DFT results

RPBE on r²SCAN+rVV10 geometries predicts that Pd adatom on free-standing single-layer hexagonal BN with a four-atom vacancy (one N plus its three nearest neighbours) and 6 O-substituted rim atoms (remark: the same calculation in r2SCAN+rVV10 missed its lab check) has a ΔETS for atom permeation, referenced to the gas-phase atom of 0.51 eV and a transition-state energy for passing through the sheet, relative to an adatom on the pristine sheet of 0.99 eV.

optB88-vdW//rev-vdW-DF2 gives Hf2Si (I4/mcm) a heat of formation at 298 K from harmonic phonons of -0.672 eV atom⁻¹.

RPBE//rev-vdW-DF2 gives an adlayer of CN on Si-terminated ZrSi2(021) (axes c < a < b) (0.92 nm² cell) (remark: not checked against measurements; the surface itself rearranges; may be far too high, as forms that rebuild the surface were set aside) an adlayer energy of formation normalized per adsorbate, 15.3 adsorbates per nm², reference gases CH4, NH3 and H2 of 3.03 eV.

HSE06 on r²SCAN geometries predicts that an O atom (bonded to 1 In, 1 Ga and 2 Zn; 3.45 Å from the defect) at interstitial H (charge +1; as a hydroxyl; nearest metals Ga at 2.5 Å, In at 2.7 Å, Zn at 2.7 Å, In at 2.9 Å and Ga at 2.9 Å) in In-Ga-Zn oxide (amorphous, 1:2:1 metal atomic ratio) (remark: such values missed their lab check; a learned potential made the glass) has an oxygen-17 quadrupolar coupling C_Q of 2.23 MHz.

DD-PBE0 on HSE06 geometries gives vanadium (V, which isn't a vacancy) on Si's site in α-quartz SiO2 (P3221) (charge -1, spin 1, about C2 symmetry, nucleus: V with 4 O at 1.86 Å, part of the defect and with the most spin) (remark: transition-metal guests' couplings missed their lab check; the orbital term is left out, and may be large) an isotropic part of the ⁵¹V A tensor of -136 MHz and a vanadium-51 axial hyperfine parameter b (with A∥ = a + 2b) of 0.87 MHz.

r²SCAN+rVV10//rev-vdW-DF2 predicts that SiF4 adsorbed on the Co/Si termination of CoSi2(110) (remark: the same calculation in rev-vdW-DF2 missed its lab check) has an adsorbate binding energy (negative = attractive) of -0.30 eV and a formation energy taking HF(g), SiH4(g) and H2(g) as reference states of -5.84 eV.

r²SCAN+rVV10 gives polar Pca2₁ HfO2 containing Sc on 6.25% of cation sites together with compensating O-site vacancies on 1.56% of O sites ((111) film, εxx = εyy = -2%, single SQS cell (Hf30Sc2O63)) (remark: not checked against measurements) a unit-cell edge length a of 5.175 Å, a cell length b of 4.979 Å and a c-axis lattice constant of 5.032 Å.

HSE06 gives an O vacancy near the interface of amorphous HfO2 on amorphous InGa3Zn2O8 (5.0 Å into the amorphous InGa3Zn2O8 from interface 1, at a site bonded to 2 Ga + 1 Zn) (remark: one site in one model; shallow levels aren't counted; includes a wider rearrangement of the stack; a lower structure may be missing) a stable charge state q for any EF in the a-InGa3Zn2O8 gap of 2 e.

transition-state theory on RPBE//r²SCAN+rVV10 gives the reaction O-H* + O-Hf(NMe2)3* → (O)2Hf(NMe2)2* + HNMe2 (later ligand exchange; following O-H* + Hf(NMe2)4 → O-Hf(NMe2)3* + HNMe2; the grafted Hf is bonded to one O and one OH of the surface) on amorphous Ta2O5 with an areal OH density of 4.7 groups/nm² (lateral cell area of 1.27 nm²) (remark: r2SCAN+rVV10 missed its lab check on barriers; one patch of a glass that a learned potential made; the products lie above the transition state) a lg(k/s⁻¹), path start → TS, at 100 °C of 4.3, a lg(k/s⁻¹), path start → TS, at 200 °C of 6.1, a lg(k/s⁻¹), path start → TS, at 300 °C of 7.3 and a lg(k/s⁻¹), path start → TS, at 400 °C of 8.1.

LDA gives polar Pca2₁ ZrO2 containing Gd on 12.5% of cation sites together with compensating O-site vacancies on 3.12% of O sites (biaxially strained (0%) (001) film, one Zr28Gd4O62 special quasi-random supercell, monodomain state, direction 1 the long axis and direction 3 the polar axis, with P measured from fluorite) (remark: not checked against measurements; a more distorted form of the stress-free polar phase is lower) an e33 of -0.77 C m⁻², an e31 of 2.80 C m⁻², an e32 of -0.90 C m⁻², an e15 of 0.20 C m⁻² and an e24 of 1.04 C m⁻².

HSE06 on r²SCAN geometries gives an O atom (bonded to 3 Ga; 2.86 Å from the defect) at an O vacancy holding one H (charge +1; as H on metal; the missing O was bonded to 3 Ga; nearest metals Ga at 1.7 Å, Ga at 1.9 Å, Ga at 2.1 Å, Ga at 3.3 Å and Ga at 3.4 Å) in glassy Ga2O3 (remark: such values missed their lab check; a learned potential made the glass) an oxygen-17 quadrupolar coupling C_Q of 6.65 MHz.

r²SCAN+rVV10//rev-vdW-DF2 gives a CH3CHC adsorbate on γ-phase TiAl(110) with Al termination (remark: the same calculation in rev-vdW-DF2 missed its lab check; the slab's lower magnetic state isn't used) a ΔE_form (ref. CH4(g) and H2(g)) of 2.89 eV.

HSE06-D3(BJ)//r²SCAN+rVV10 gives the etch step (*Si)(*SiH)SiF2 + HF(g) + NH3(g) → (*Si)SiF3 + *SiH2 + NH3(g) (HF breaking the Si-Si chain bond, with NH3 as the proton's relay; once the site has reacted with 1 HF) on H-terminated Si(110) (one H per surface Si atom) (1.25 nm² slab model) (remark: r2SCAN+rVV10 missed its lab check on barriers) an activation barrier (from an intermediate) of 0.84 eV, a transition-state energy relative to the separated reactants of 0.01 eV, a reverse barrier height measured from the adsorbed product state of 0.90 eV and a ΔE_overall (maximum of later-state minus earlier-state energy, incl. desorption) of 0.94 eV.

RPBE//rev-vdW-DF2 gives scission of chemisorbed SiCl3N(CH3)2 into adsorbed SiCl2N(CH3)2 and adsorbed Cl on CsCl-type RuSi(110) with Ru/Si termination an ETS relative to the gas-phase reactant of 1.70 eV.

r²SCAN+rVV10 gives one He atom in HfAl2O5 with an amorphous structure (transition-state structure in a ring of 4 Al, 2 Hf and 6 O atoms at the bottleneck of a single cell, with a closest contact of 2.07 Å (He–O), centered 1.83 Å from the nearest atom in the unperturbed amorphous network) (remark: a learned potential made the glass) a Bader effective charge of helium of -0.04 e, a maximum displacement magnitude among the glass matrix atoms of 0.45 Å and a glass-network distortion energy ΔE_dist of 0.31 eV.

binary-encounter-Bethe (BEB) theory on Hartree-Fock orbitals with an ωB97M-V threshold gives gaseous TaCl4(dmae) (name: tetrachloro(2-dimethylaminoethoxo)tantalum) (remark: not checked against measurements; Hartree-Fock's electronic state may differ from DFT's) a maximum total EI cross section of 28.5 Å² and an electron energy at the ionization cross section maximum of 77 eV.